DFT results

Ga3InSb4 [Pmm2] by DFT-PBE -> volume per atom 31.6 A^3/atom
Al2GaN3 [P3m1], +2% uniaxial strain along [0001] by DFT-PBE -> conduction-band effective mass 0.23 m_e
MoTe4W, atomically thin sheet, +1.6% biaxial strain in its plane by RPBE -> conduction-band effective mass 0.38 m_e
Pb4Se5Sn [I4/mmm], +2% biaxial strain in the (001) plane by RPBE -> volume per atom 32.6 A^3/atom